Simulation summary

At the DFT-HSE06 level, a Co-for-Hf substitution (CoHf) in HfZrO4 (HZO) (space group Cmmm, No. 65) shows a distance from the Co atom to its nearest neighbour, O (charge +3) of 1.75 Å, a displacement of the Co atom from the lattice site (charge +3) of 0.28 Å, a distance from the Co atom to its nearest neighbour, O (charge +2) of 1.80 Å, a displacement of the Co atom from the lattice site (charge +2) of 0.25 Å, a distance from the Co atom to its nearest neighbour, O (charge -1) of 2.01 Å and a displacement of the Co atom from the lattice site (charge -1) of 0.00 Å.